Simulation summary

crystal & space group & case & theory & remark & result \\
\hline
KZn(SO4)F & C2/c & - & DFT-HSE06 & - & computed VBM–CBM gap 6.25 eV \\
Ti$_{5}$Mo$_{3}$ & #166 & - & r²SCAN, for the best-conducting or the mean polarisation & above a zero of ε1 at 1.76 eV that is too damped to count & lowest plasmon energy ħω_p (highest-conductivity or averaged polarization) 10.03 eV \\
XA-type Fe$_{2}$CoSi & - & - & phonons alone in PBEsol, with the spins held in order, at 300 K & - & electron MFP for e-ph scattering ℓ$_{e}$-ph(300 K) 15.5 nm; ρ$_{ph}$(300 K) 10.27 micro-ohm cm \\
Zr$_{15}$VO$_{32}$ & #1 & - & DFT-r2SCAN & the magnetic order is undecided & net magnetic moment μ 0.02 μB/atom \\
K2ThS3 & C2/m & - & derived from AMSET without the carriers' screening of phonons (r²SCAN's bands fitted to HSE06's, with spin-orbit coupling), and from the phonons' Boltzmann equation (r²SCAN+rVV10) & - & dimensionless figure of merit at 600 K, optimised over electron concentration, with the phonon thermal conductivity scaled from 300 K 0.184 \\
BiO$_{2}$ & #15 & - & r²SCAN+rVV10 & - & largest principal value of the r2SCAN BTE lattice thermal conductivity tensor at 300 K 6.58 W/(m·K) \\
huntite-type NdAl3(BO3)4 & - & - & DFT-r2SCAN & - & average volume per atom 9.2 Å^3/atom \\
YPtAl & Pnma & - & derived from Eliashberg theory (on r²SCAN's linear response, with PBEsol's spin-orbit correction) & - & μ₀H_c(0 K) 1 mT \\
ScHfPd$_{6}$ & #123 & - & DFT-r2SCAN & - & calculated density 11.38 g/cm^3; decomposition energy (negative if stable) -3 meV/atom; cohesive energy (E$_{coh}$) 5.27 eV atom⁻¹; total DOS at the Fermi energy 0.24 per eV per atom \\
ordered Sr$_{0.75}$Ca$_{0.25}$Si$_{2}$ & #155 & gap: HSE06 & Meep, on r²SCAN & - & best focus (BF) difference between two pitches on the photomask 13.9 nm; dense L/S contrast of the mask 92.3 % \\
Ba$_{3}$Ta$_{4}$O$_{12}$ & #229 & - & DFT-r2SCAN & - & elastic shear modulus 120 GPa; Young's modulus (Y) 301 GPa \\
ordered Cd$_{0.75}$Zn$_{0.25}$O & #65 & - & DFT-r2SCAN & - & calculated density 7.90 g/cm^3; decomposition energy (negative if stable) 70 meV/atom; cohesive energy (E$_{coh}$) 3.27 eV atom⁻¹ \\
BiNiO(AsO$_{4}$) & #2 & - & r²SCAN+U & - & computed minimum direct band gap 3.62 eV; computed fundamental gap including spin–orbit effects 3.37 eV \\
Rb$_{2}$As$_{3}$ & #69 & - & r²SCAN+rVV10 & - & B$_{0}$ 16 GPa \\
SrZnCl$_{4}$ & #88 & - & DFT-r2SCAN & - & calculated density 3.21 g/cm^3; decomposition energy (negative if stable) -6 meV/atom; cohesive energy (E$_{coh}$) 3.51 eV atom⁻¹ \\
Al5As3Se3 & Pmm2 & (100) surface & DFT-r2SCAN & - & surface energy σ 0.69 J/m² \\
CaV$_{3}$O$_{8}$ & #11 & temperature: 300, grain: 50 & Boltzmann equation in PET-OMat, on a structure that the potential relaxed and DFT didn't & without scattering by spins & κ$_{lat}$ along the b axis at 300 K from the phonon Boltzmann equation with a machine-learned potential 4.05 W/(m·K); c-axis lattice thermal conductivity at 300 K from the Boltzmann transport equation with a machine-learned potential 2.05 W/(m·K); average lattice thermal conductivity at 300 K for a grain size of 50 nm (BTE, machine-learning potential) 2.09 W/(m·K) \\
MgTiN2 & R-3m & - & DFT-r2SCAN & - & calculated density 4.26 g/cm^3; decomposition energy (negative if stable) -119 meV/atom; cohesive energy (E$_{coh}$) 5.56 eV atom⁻¹ \\
Cu$_{2}$GaBS$_{4}$ & #82 & - & r²SCANh & - & formation energy from the elements -0.61 eV atom⁻¹ \\
1T-HfSe$_{2}$ & #164 & - & DFT-r2SCAN & - & formation energy from the elements -1.56 eV atom⁻¹ \\
Zr$_{2}$PSe$_{2}$ & #166 & - & r²SCAN+rVV10 & - & formation energy from the elements -1.57 eV atom⁻¹ \\
HfCoGa$_{5}$ & #123 & (102) surface plane, no spin & DFT-r2SCAN & - & surface energy σ 1.21 J/m² \\
Ba$_{3}$Hg$_{4}$Pb$_{7}$ & #12 & - & DFT-r2SCAN & - & r2SCAN plasma frequency 2.51 eV; ρ(300 K) for 8 nm × 8 nm wire from r2SCAN 170.7 micro-ohm cm; r2SCAN electron-phonon resistivity at 77 K in the Ziman approximation 39.02 micro-ohm cm; Drude scattering time τ at 300 K 4.84 fs; phonon-limited temperature coefficient of resistivity α (r2SCAN, 300 K) 0.336 % per K; resistivity anisotropy ρ$_{max}$/ρ$_{min}$ (r2SCAN) 1.56 \\
BaPd5 & P6/mmm & - & DFT-r2SCAN & - & B$_{0}$ 111 GPa \\